* Sr<sub>2</sub>TiFeO<sub>6</sub> (space group Fm-3m, no. 225), on the lattice of Sr2RuFeO6: hybrid DFT (HSE06) maximum atom-resolved spin moment 3.632 Bohr magnetons
* CuN2Si (space group I-42d), under an applied pressure of 2.5 GPa: DFT-LDA maximum atom-resolved spin moment 0.173 Bohr magnetons
* Nb<sub>2</sub>ZrTiO<sub>8</sub> (space group Pmm2, no. 25): DFT (PBEsol) maximum atom-resolved spin moment 0.486 Bohr magnetons
* La<sub>3</sub>MnBr<sub>3</sub> (space group Pm-3m, no. 221), spins ferromagnetic: hybrid DFT (HSE06) maximum atom-resolved spin moment 4.440 Bohr magnetons